Calculated properties

According to LAK, GaAl₇P₃As₄Sb (Pm) (remark: doubtful: it includes the strain energy of another functional's geometry) has an energy of mixing ΔE_mix (reference states: Ga₈P₃As₄Sb and Al₈P₃As₄Sb, both in space group Pm) of 1.993 meV atom⁻¹.
At the LAK level, Ga₄Al₄P₃As₄Sb (Pm) (remark: doubtful: it includes the strain energy of another functional's geometry) shows an energy of mixing ΔE_mix (reference states: Ga₈P₃As₄Sb and Al₈P₃As₄Sb, both in space group Pm) of 2.130 meV atom⁻¹.